Calculated properties

orthorhombic V8Au2AlSiB4 [Imm2, #44]; MACE-MPA-0 (machine-learned potential); mean atomic volume: 12.7 Å3/atom
tetragonal Al5N4P [I-4m2, #119]; rMS-RPBEl; D(E) averaged from about 0.4 eV below to about 0.4 eV above E_F: 0.054 states/eV per atom